DD-r2SCAN gives Re on Si's site in α-quartz SiO2 (P3221) (in its lowest form at each charge) (remark: the supercell may bias an open shell's anisotropy; not checked against measurements) a lowest principal value of the elastic dipole (positive if it expands the crystal) (charge +2, Fermi level at the valence band top) of -2.6 eV, a middle principal value of the elastic dipole (positive if it expands the crystal) (charge +2, Fermi level at the valence band top) of -1.6 eV and a highest principal value of the elastic dipole (positive if it expands the crystal) (charge +2, Fermi level at the valence band top) of 4.1 eV. ωB97M-V/SMD//B3LYP-D4 gives the second intermediate in the aqueous cleavage of the Si-O bond of Si(OH)3-OCH3 (a cluster model of deposited SiO2) by water (3 further explicit waters, in pure water, associative path; at this point: adduct) a Si-O Wiberg bond order (bond to the leaving group) of 0.30, an intrinsic atomic orbital charge on the central Si of 1.89 e and an intrinsic atomic orbital charge on the leaving O of -0.57 e.